Simulation summary

DFT (PBEsol) gives WNi (space group Cmcm, #63) (remark: doubtful) an average electron speed at the Fermi level of 3.719 10⁵ m/s.
PET-MAD-S 1.6 (machine-learned potential) gives Ta2MoSi (space group Ama2, #40) an arithmetic mean of the Voigt and Reuss shear moduli of 114.1 GPa, an E_VRH of 283.7 GPa, a Poisson's ratio (Hill) of 0.243, a polycrystalline longitudinal sound velocity of 5.136 km/s, a transverse wave speed cT in a polycrystalline solid of 2.991 km/s and a θD from the mean sound velocity of 393.5 K.
WC gives SrNiGe2 (space group R-3m, #166) a D(E) averaged from about 0.2 eV below to about 0.2 eV above EF of 0.336 states/eV per atom and an average electron speed at the Fermi level of 6.570 10⁵ m/s.
DFT-LDA gives Cu3S2 (space group R32, #155) a cell volume per atom of 14.2 Å³/atom.
PET-MAD-S 1.6 (machine-learned potential) gives L12 Pd3Sn (space group Pm-3m, #221) a lowest optical phonon frequency at Γ (imaginary shown as negative) of 107.8 cm⁻¹.
TASK predicts that AlScCu2O2Te2 (space group P4mm, #99) has a D(E) averaged from about 0.2 eV below to about 0.2 eV above EF of 0.140 states/eV per atom.
r2SCAN+rVV10 predicts that ScTiPt2 (space group P4/mmm, #123) (on the lattice of ScTiNi2) has a D(E) averaged from about 0.2 eV below to about 0.2 eV above EF of 0.942 states/eV per atom and an average electron speed at the Fermi level of 4.655 10⁵ m/s.
DFT (PBEsol) predicts that ScPtLi2 (space group P4/mmm, #123) (at 10 GPa) (remark: without LO-TO splitting) has a top zone-centre optical mode of 482 cm⁻¹.
DFT (r2SCAN) gives B11 TiAu (space group P4/nmm, #129) a D(E) averaged from about 0.2 eV below to about 0.2 eV above EF of 0.497 states/eV per atom, an average electron speed at the Fermi level of 4.335 10⁵ m/s, an arithmetic mean of the Voigt and Reuss shear moduli of 67.54 GPa, an E_VRH of 177.0 GPa, a Poisson's ratio (Hill) of 0.310 and a polycrystalline longitudinal sound velocity of 4.514 km/s.
SCAN gives MgAg2GeS4 (space group I-42m) a formation energy per atom of -0.63 eV per atom.
DFT (PBEsol) predicts that Ga7P5As2 (space group R3m, #160) (remark: doubtful) has a mean high-frequency relative permittivity of 11.41 and a static refractive index n(0) averaged over directions of 3.378.
r2SCAN-L predicts that MnIrCoGe (space group F-43m, #216) has a cell volume per atom of 13.2 Å³/atom.
rVV10 predicts that ordered Ge0.6Sn0.4SSe (space group P3m1, #156) has a lowest optical phonon frequency at Γ (imaginary shown as negative) of 13.92 cm⁻¹.
PET-MAD-S 1.6 (machine-learned potential) predicts that Ca3SbBr3 (space group Pm-3m, #221) has a polycrystalline longitudinal sound velocity of 4.144 km/s, a transverse wave speed cT in a polycrystalline solid of 2.500 km/s and a θD from the mean sound velocity of 258.1 K.
DFT (PBEsol) gives HfSe (space group P63/mmc, #194) a cell volume per atom of 18.7 Å³/atom.
PBEsol+SOC gives AgPbAlTe3 (space group Cm) a me* of 0.25 m₀.
DFT (PBEsol) predicts that Rb2Mg3SiAs4 (space group C222, #21) (remark: doubtful) has a mean high-frequency relative permittivity of 7.529 and a static refractive index n(0) averaged over directions of 2.744.
r2SCAN+D3(BJ) predicts that ordered AlP0.2As0.8 (space group I-4m2, #119) has a cell volume per atom of 22.1 Å³/atom.
DFT-LDA predicts that Zn6S2TeSe3 (space group P1, #1) (+1.5% uniaxial strain along [001]) has a calculated Eg of 1.28 eV.
r2SCAN+D3(BJ) gives BaSrMgMoO6 (space group F-43m, #216) an ε(0) of 26.0.
DFT (r2SCAN) predicts that Cu2Au (space group Immm, #71) has a formation energy per atom of -0.03 eV per atom.
DFT (r2SCAN) predicts that In2PdNi (space group P4/mmm) has an a-axis lattice constant of 4.521 angstrom, a cell length c of 3.204 angstrom, a D_calc of 10.01 g/cm3, a mean nearest-neighbor separation of 2.771 angstrom, a minimum distance from Ni to its nearest neighbors of 2.771 angstrom and a longest Ni–X distance (X = first-shell neighbor) of 2.771 angstrom.
DFT (PBEsol) gives NaBaBi (space group F-43m) (remark: doubtful) a mean high-frequency relative permittivity of 7.847, a mean phonon thermal conductivity κph at a temperature of 300 K of 1.677 W/m-K, an orientation-averaged phonon thermal conductivity at 300 K for isotopically pure material of 1.678 W/m-K and a static refractive index n(0) averaged over directions of 2.801.
MACE-MPA-0 (machine-learned potential) predicts that PbTe (space group P63/mmc, #194) (-2.4% biaxial strain in the (11-20) plane) has a strain energy per atom of 7.701 meV per atom and an average in-plane stress (tensile positive) of -1.403 GPa.